| crystal | space group | method | result |
|---|---|---|---|
| MgTiPdIn | P4mm | r2SCAN | saturation magnetization 0.17 T; spin polarization of the density of states at the Fermi level 20 % |
| GaAlCr2O6 | R3 | r²SCAN+U | saturation magnetization 0.74 T |
| LiEuIrH₆ | F4̄3m | r2SCAN | saturation magnetization 0.87 T |
| ordered Hf₀.₅Ti₀.₅Mn | P4/mmm | r2SCAN | saturation magnetization 0.64 T; spin polarization of the density of states at the Fermi level -56 % |
| RbPb₂NpBr₈ | P2/m | r²SCAN+rVV10 | saturation magnetization 0.10 T |
| TlCoTc₂O₈ | C2/m | r²SCAN+U | saturation magnetization 0.11 T; spin polarization of the density of states at the Fermi level -100 % |
| MgPt₄ | I4/m | r2SCAN | saturation magnetization 0.070 T; spin polarization of the density of states at the Fermi level 0.0 % |
| SrNpTiO6 | P-31c | r²SCAN+U | saturation magnetization 0.088 T |